Relaxed structures from a DFT study of As on In's site at the P core of the 30° Shockley partial in InP (F-43m)

They can include metastable forms and reference structures, such as a clean host or a free molecule. Learned potentials proposed many of the starting structures, and made any amorphous part.

The defect in the dipole's cell (AsIn287P288, charge +2), relaxed in r2SCAN:
576
Lattice="22.3452 -20.4671 0.9988 21.172 20.4671 -0.9253 0 0 16.707" pbc="T T T"
P 13.005 9.757 -0.413
In 15.43 10.612 -0.282
In 29.909 10.65 -0.327
P 15.462 13.18 -0.257
P 17.895 6.385 -0.234
P 25.148 6.376 -0.188
In 20.313 7.227 -0.195
In 27.547 7.234 -0.248
P 20.284 9.781 -0.209
P 27.515 9.783 -0.246
In 22.696 10.629 -0.2
P 22.696 13.184 -0.159
In 17.887 14.032 -0.174
In 25.102 14.038 -0.187
In 25.216 3.824 -0.13
P 17.956 16.596 -0.079
P 25.122 16.59 -0.096
In 20.384 17.466 -0.052
In 22.954 0.417 0.03
In 13.47 -2.984 0.21
In 28.004 -3.001 0.237
P 32.967 -3.765 0.37
In 11.166 -6.538 0.497
In 32.946 -6.361 0.483
P 11.182 -4.025 0.53
P 8.734 -7.279 0.639
In 6.338 -2.997 0.771
In 35.416 -3.024 0.807
P 6.362 -0.442 0.95
In 4.037 0.466 1.022
P 42.939 -0.44 1.111
P 35.72 -0.457 1.182
In 40.553 0.434 1.171
P 4.403 3 1.25
In 6.863 3.816 1.31
P 6.925 6.373 1.418
In 35.992 3.942 1.473
P 35.979 6.474 1.545
In 33.555 0.677 1.58
In 9.377 7.146 1.585
P 11.887 2.918 1.725
P 33.572 3.159 1.697
In 31.149 7.294 1.721
P 31.137 9.834 1.746
In 11.795 10.639 1.656
P 9.876 -0.677 1.845
In 14.299 3.818 1.841
P 14.244 6.372 1.756
P 28.764 6.403 1.84
In 16.668 7.221 1.845
P 16.652 9.78 1.818
In 26.303 10.624 1.849
P 19.182 2.973 1.947
In 28.799 3.855 1.879
P 21.521 6.371 1.902
In 23.93 7.222 1.897
P 23.898 9.775 1.887
In 19.073 10.626 1.878
P 19.089 13.186 1.915
P 26.293 13.174 1.888
In 21.505 14.04 1.938
P 26.425 2.966 1.965
In 21.594 3.817 1.968
P 21.557 16.599 2.032
In 23.969 17.468 2.015
P 16.857 -0.421 2.079
P 24.195 -0.445 2.114
P 31.393 -0.438 2.09
In 12.159 0.402 2.068
In 19.284 0.421 2.082
In 26.589 0.416 2.096
In 21.945 -16.613 2.247
P 19.53 -17.475 2.289
P 22.008 -14.056 2.332
In 24.428 -13.209 2.34
P 19.587 -7.227 2.346
In 22 -6.39 2.331
P 14.664 -3.788 2.341
P 21.935 -3.835 2.251
In 17.074 -2.969 2.262
In 24.347 -2.997 2.267
In 17.22 -13.164 2.387
P 17.205 -10.616 2.42
P 24.449 -10.649 2.368
In 19.618 -9.78 2.369
In 26.872 -9.813 2.414
P 26.865 -7.249 2.381
In 14.732 -6.357 2.42
P 29.255 -3.84 2.36
In 31.682 -3 2.42
P 31.734 -10.732 2.548
In 29.289 -6.413 2.458
In 12.376 -9.799 2.569
P 12.351 -7.254 2.616
P 34.161 -7.244 2.598
In 9.942 -3.138 2.57
In 7.519 -6.448 2.737
In 36.594 -6.425 2.82
P 7.533 -3.906 2.809
P 36.644 -3.85 2.907
In 7.764 0.415 2.922
In 39.092 -3.013 3.007
P 2.947 -0.441 3.129
P 39.293 -0.447 3.229
In 0.569 0.438 3.17
In 36.94 0.485 3.301
P 8.113 2.927 3.401
P 37.104 3.026 3.558
In 10.574 3.71 3.75
P 10.585 6.293 3.722
In 34.784 7.285 3.66
In 32.328 3.952 3.806
P 32.366 6.477 3.8
In 13 7.198 3.827
P 13.006 9.774 3.768
In 29.922 10.66 3.843
P 17.89 6.374 3.945
In 27.545 7.245 3.929
P 27.522 9.794 3.928
In 15.43 10.626 3.896
P 15.453 13.195 3.921
P 15.53 2.968 3.958
P 29.995 3.003 3.984
In 17.953 3.819 4.02
In 25.209 3.826 4.043
P 25.148 6.378 3.984
In 20.308 7.221 3.985
P 20.285 9.778 3.968
In 22.698 10.63 3.979
P 22.709 13.189 4.017
In 17.88 14.036 4.002
In 25.117 14.047 3.99
P 22.815 2.966 4.061
P 17.935 16.599 4.097
P 25.174 16.607 4.077
In 20.361 17.462 4.126
P 27.792 -0.459 4.209
P 20.552 -0.436 4.157
In 15.654 0.42 4.187
In 22.952 0.414 4.17
In 30.145 0.468 4.155
P 23.127 -17.473 4.335
In 25.552 -16.613 4.343
P 18.301 -3.83 4.343
In 20.707 -2.986 4.323
P 13.223 -0.432 4.296
In 18.353 -16.595 4.388
P 25.63 -14.057 4.433
In 20.809 -13.194 4.426
P 23.214 -7.24 4.427
In 18.37 -6.383 4.431
P 25.577 -3.848 4.374
In 27.996 -3.014 4.425
P 18.392 -14.039 4.47
In 28.059 -13.223 4.498
P 28.091 -10.66 4.514
P 20.816 -10.638 4.457
In 15.997 -9.772 4.514
In 23.234 -9.798 4.453
P 15.96 -7.219 4.493
In 25.634 -6.408 4.458
In 13.47 -2.977 4.455
P 13.599 -10.645 4.624
In 30.524 -9.837 4.618
P 30.529 -7.255 4.566
P 32.97 -3.775 4.57
In 11.117 -6.372 4.696
In 32.948 -6.372 4.665
P 11.071 -3.793 4.747
P 8.731 -7.261 4.813
In 6.418 -3.014 4.937
In 35.418 -3.011 4.997
P 6.676 -0.454 5.08
In 4.252 0.427 5.173
P 42.85 -0.443 5.292
In 40.47 0.44 5.349
P 35.693 -0.44 5.368
P 4.433 2.982 5.42
In 6.874 3.816 5.479
P 6.93 6.376 5.59
In 35.983 3.94 5.682
P 35.974 6.474 5.747
In 9.365 7.191 5.78
In 11.797 10.652 5.838
In 33.535 0.681 5.891
P 11.843 2.881 5.915
P 33.559 3.165 5.897
P 14.234 6.355 5.937
In 31.14 7.297 5.9
P 31.133 9.835 5.916
In 14.276 3.791 6.019
P 28.756 6.404 6.013
In 16.66 7.214 6.02
P 16.65 9.776 5.991
In 26.309 10.625 6.026
P 19.198 2.975 6.115
P 26.41 2.964 6.137
In 21.606 3.823 6.142
In 28.781 3.859 6.075
P 21.531 6.376 6.078
In 23.938 7.223 6.074
P 23.904 9.776 6.064
In 19.072 10.624 6.053
P 19.091 13.185 6.086
P 26.298 13.176 6.07
In 21.507 14.042 6.11
P 16.975 -0.436 6.228
In 19.368 0.425 6.239
P 21.564 16.601 6.195
In 23.976 17.474 6.174
P 24.156 -0.451 6.274
P 31.364 -0.45 6.277
In 26.542 0.413 6.266
In 21.929 -16.609 6.427
P 21.921 -3.838 6.425
In 17.102 -2.985 6.431
In 24.334 -3.002 6.442
P 19.51 -17.473 6.469
P 22 -14.053 6.51
In 24.42 -13.202 6.519
P 24.446 -10.645 6.545
In 19.612 -9.781 6.548
P 19.576 -7.227 6.525
In 21.991 -6.393 6.508
P 14.71 -3.851 6.512
P 29.247 -3.847 6.545
In 12.106 0.391 6.517
In 17.213 -13.159 6.572
P 17.195 -10.609 6.605
In 26.872 -9.814 6.596
P 26.862 -7.251 6.56
In 14.759 -6.402 6.597
In 29.288 -6.42 6.641
In 31.674 -3.01 6.62
P 31.731 -10.701 6.734
In 12.377 -9.819 6.712
P 12.365 -7.278 6.72
P 34.161 -7.236 6.784
In 7.527 -6.453 6.923
In 36.59 -6.405 7.003
P 7.526 -3.909 7.023
In 9.924 -3.103 6.957
P 36.633 -3.832 7.102
In 39.082 -3.005 7.19
P 2.973 -0.431 7.222
In 0.584 0.438 7.284
In 7.676 0.44 7.277
P 39.266 -0.444 7.424
In 36.896 0.467 7.548
P 8.091 2.961 7.59
P 9.94 -0.624 7.757
P 37.094 3.015 7.754
In 10.563 3.736 7.932
P 10.581 6.312 7.902
In 34.765 7.313 7.857
P 13.009 9.781 7.946
In 32.321 3.963 8.016
P 32.351 6.494 7.977
In 13.001 7.208 8.003
In 29.913 10.646 8.021
P 15.57 2.978 8.121
P 17.904 6.389 8.118
In 27.548 7.234 8.116
P 20.289 9.785 8.144
P 27.517 9.784 8.108
In 15.434 10.63 8.069
P 15.462 13.197 8.09
P 22.823 2.966 8.24
P 29.984 3.003 8.155
In 17.983 3.839 8.187
In 25.219 3.823 8.231
P 25.15 6.375 8.164
In 20.321 7.23 8.161
In 22.702 10.631 8.156
P 22.7 13.186 8.194
In 17.889 14.04 8.175
In 25.107 14.037 8.168
In 15.873 0.445 8.334
In 30.095 0.46 8.322
P 17.956 16.601 8.263
P 25.129 16.59 8.254
In 20.382 17.47 8.297
P 13.536 -0.483 8.447
P 27.739 -0.459 8.363
P 20.569 -0.433 8.351
In 22.967 0.414 8.361
P 23.131 -17.475 8.501
In 25.558 -16.617 8.507
P 25.566 -3.85 8.547
P 18.301 -3.83 8.533
In 20.708 -2.984 8.505
In 18.335 -16.6 8.572
P 25.63 -14.06 8.603
P 18.389 -14.044 8.648
In 20.804 -13.197 8.606
P 20.815 -10.641 8.632
In 23.232 -9.8 8.631
P 23.209 -7.242 8.602
In 18.366 -6.384 8.615
In 25.628 -6.409 8.635
In 13.552 -3.035 8.629
In 27.981 -3.007 8.603
In 28.062 -13.233 8.675
P 28.091 -10.668 8.694
In 15.986 -9.768 8.706
P 15.952 -7.214 8.7
P 13.575 -10.605 8.816
In 30.521 -9.835 8.81
P 30.528 -7.255 8.752
In 32.946 -6.362 8.85
P 32.976 -3.772 8.756
In 11.178 -6.556 8.856
P 11.23 -4.042 8.886
P 8.742 -7.282 8.989
In 6.349 -3.012 9.118
In 35.415 -2.937 9.192
P 6.394 -0.451 9.272
In 4.058 0.464 9.368
P 42.926 -0.437 9.453
In 40.535 0.433 9.5
P 35.585 -0.388 9.576
P 4.41 2.999 9.605
In 6.866 3.82 9.671
P 6.925 6.376 9.782
In 35.925 3.909 9.87
P 35.973 6.453 9.915
P 9.995 -0.623 10.005
In 9.37 7.164 9.98
In 11.796 10.646 10.021
P 11.92 2.923 10.051
P 33.522 3.134 10.056
P 14.256 6.386 10.106
In 31.141 7.316 10.082
P 31.135 9.855 10.101
In 14.329 3.833 10.178
P 28.766 6.397 10.197
In 16.679 7.233 10.194
P 16.658 9.79 10.166
P 23.912 9.786 10.242
In 19.078 10.635 10.23
In 26.317 10.638 10.205
P 26.311 13.191 10.242
P 19.211 2.983 10.291
P 26.431 2.968 10.324
In 21.618 3.831 10.32
In 28.817 3.842 10.276
P 21.538 6.384 10.256
In 23.946 7.232 10.254
P 19.093 13.193 10.265
In 21.509 14.046 10.29
P 31.258 -0.463 10.383
In 19.407 0.435 10.448
P 21.563 16.604 10.379
In 23.976 17.47 10.365
P 17.021 -0.429 10.45
P 24.175 -0.446 10.466
In 12.283 0.42 10.46
In 26.563 0.415 10.457
P 19.52 -17.478 10.639
In 21.934 -16.615 10.6
P 21.929 -3.837 10.602
In 17.114 -2.979 10.629
In 24.34 -2.998 10.621
P 22.002 -14.059 10.685
In 17.206 -13.173 10.749
In 24.422 -13.213 10.696
P 24.442 -10.654 10.722
In 19.614 -9.786 10.724
P 26.852 -7.258 10.736
P 19.584 -7.232 10.7
In 21.996 -6.392 10.685
P 29.226 -3.858 10.718
In 33.495 0.667 10.686
P 17.202 -10.622 10.777
In 26.865 -9.819 10.772
In 14.748 -6.369 10.803
In 29.274 -6.421 10.817
P 14.707 -3.809 10.761
In 31.638 -2.975 10.768
P 31.733 -10.719 10.921
In 12.375 -9.781 10.937
In 9.974 -3.08 10.872
P 12.353 -7.231 10.992
P 34.164 -7.24 10.961
In 7.54 -6.426 11.087
In 36.595 -6.412 11.17
P 7.569 -3.877 11.156
In 7.826 0.411 11.205
P 36.657 -3.846 11.254
In 39.104 -3.012 11.359
P 2.968 -0.439 11.474
In 0.581 0.436 11.508
P 39.352 -0.459 11.573
In 36.971 0.386 11.652
P 8.141 2.912 11.748
P 37.098 2.965 11.909
In 34.777 7.296 12.019
In 10.613 3.651 12.096
P 10.602 6.249 12.096
P 13.008 9.763 12.125
In 32.379 4.002 12.177
P 32.352 6.525 12.161
In 13.007 7.186 12.182
In 15.431 10.62 12.247
In 29.932 10.691 12.202
P 15.583 2.997 12.29
P 30.045 2.97 12.34
P 17.906 6.396 12.296
P 25.162 6.386 12.342
In 20.324 7.237 12.338
In 27.561 7.254 12.288
P 20.293 9.792 12.321
P 27.535 9.808 12.285
In 22.707 10.642 12.333
P 15.457 13.187 12.266
In 25.127 14.058 12.344
P 22.83 2.974 12.421
In 17.999 3.847 12.363
In 25.227 3.831 12.406
P 22.716 13.2 12.37
In 17.882 14.032 12.356
P 17.945 16.593 12.45
P 25.186 16.617 12.427
P 20.6 -0.431 12.549
In 30.126 0.394 12.515
In 15.825 0.466 12.502
In 20.368 17.461 12.478
P 27.745 -0.459 12.574
In 22.992 0.423 12.552
P 23.128 -17.474 12.683
In 18.32 -16.614 12.738
In 25.553 -16.617 12.697
P 25.563 -3.852 12.729
P 18.327 -3.834 12.714
In 20.729 -2.983 12.687
P 13.405 -0.332 12.664
P 18.39 -14.054 12.821
P 25.628 -14.06 12.787
In 20.802 -13.201 12.78
P 20.813 -10.643 12.811
In 23.229 -9.8 12.807
P 23.208 -7.243 12.781
In 18.383 -6.387 12.792
In 25.627 -6.41 12.813
In 27.978 -3.007 12.779
In 13.477 -2.915 12.826
In 28.056 -13.223 12.86
P 28.091 -10.659 12.87
In 16.005 -9.776 12.877
P 15.976 -7.226 12.867
P 30.534 -7.247 12.922
P 32.987 -3.745 12.905
P 13.605 -10.633 12.983
In 30.522 -9.826 12.985
In 32.948 -6.338 13.016
In 11.117 -6.281 13.054
P 11.055 -3.678 13.109
P 8.746 -7.223 13.172
In 6.431 -2.996 13.286
In 35.454 -2.987 13.351
P 6.743 -0.444 13.407
In 4.296 0.421 13.515
In 33.597 0.661 13.494
P 42.884 -0.447 13.639
In 40.508 0.434 13.694
P 35.839 -0.476 13.787
P 4.443 2.977 13.769
In 6.886 3.797 13.832
P 6.936 6.362 13.94
In 35.962 3.921 14.01
P 35.986 6.462 14.088
In 9.374 7.163 14.143
P 33.58 3.109 14.228
In 11.794 10.646 14.191
P 11.945 2.691 14.283
P 14.23 6.321 14.287
In 31.14 7.318 14.261
P 16.646 9.766 14.344
P 31.134 9.856 14.278
In 14.332 3.752 14.375
In 28.819 3.842 14.4
P 21.536 6.383 14.432
P 28.766 6.398 14.37
In 16.655 7.202 14.372
In 23.944 7.231 14.427
P 23.909 9.785 14.417
In 19.068 10.621 14.407
In 26.314 10.638 14.379
P 19.09 13.183 14.442
P 26.306 13.189 14.424
P 19.206 2.983 14.473
P 26.433 2.97 14.5
In 21.614 3.83 14.497
In 21.506 14.043 14.463
In 23.981 17.477 14.527
P 17.001 -0.43 14.597
P 31.496 -0.381 14.596
As 11.99 0.266 14.582
In 19.391 0.435 14.617
P 21.567 16.602 14.55
P 24.175 -0.443 14.667
In 26.564 0.418 14.651
P 19.516 -17.476 14.811
In 21.93 -16.611 14.776
P 21.932 -3.835 14.792
In 17.112 -2.981 14.786
In 24.343 -2.996 14.804
P 22.002 -14.055 14.861
In 17.218 -13.167 14.921
In 24.419 -13.201 14.871
P 24.447 -10.643 14.897
In 19.618 -9.782 14.905
In 26.871 -9.808 14.948
P 19.586 -7.228 14.887
P 26.867 -7.244 14.911
In 21.999 -6.39 14.867
P 14.712 -3.829 14.866
P 29.262 -3.832 14.885
In 31.675 -2.924 14.924
P 17.206 -10.616 14.961
In 14.758 -6.386 14.953
In 29.291 -6.401 14.987
P 31.734 -10.722 15.087
In 12.374 -9.79 15.058
P 12.358 -7.242 15.065
P 34.161 -7.24 15.128
In 7.534 -6.421 15.281
In 36.597 -6.432 15.354
P 7.53 -3.877 15.382
P 36.66 -3.868 15.443
In 9.896 -2.953 15.351
In 39.099 -3.01 15.545
P 2.99 -0.428 15.564
In 0.597 0.436 15.638
In 7.7 0.389 15.671
P 39.351 -0.456 15.792
In 36.997 0.465 15.848
P 8.083 2.93 15.939
P 37.121 3.012 16.081
P 10.594 6.219 16.23
In 34.772 7.318 16.179
P 9.957 -0.543 16.34
In 10.575 3.604 16.275
In 32.361 3.949 16.29
P 32.366 6.484 16.328
In 12.991 7.177 16.35
P 15.569 2.98 16.497
P 30.019 3.007 16.51
In 17.983 3.834 16.546
P 13.305 -0.375 16.551
In 15.738 0.438 16.615
In 30.191 0.462 16.623
P 22.818 2.968 16.6
P 20.551 -0.431 16.738
P 27.821 -0.446 16.736
P 23.134 -17.475 16.851
In 18.355 -16.6 16.918
In 25.562 -16.619 16.856
P 18.298 -3.823 16.894
P 25.586 -3.842 16.904
In 20.707 -2.983 16.865
P 25.631 -14.061 16.952
P 18.4 -14.044 16.998
In 20.812 -13.195 16.958
In 28.064 -13.236 17.021
P 28.092 -10.669 17.042
P 20.823 -10.639 16.988
In 23.238 -9.795 16.985
P 15.956 -7.213 17.046
P 23.22 -7.238 16.958
In 18.368 -6.378 16.97
In 25.639 -6.401 16.987
In 15.989 -9.767 17.052
P 30.529 -7.253 17.095
P 13.577 -10.601 17.152
In 30.522 -9.834 17.154
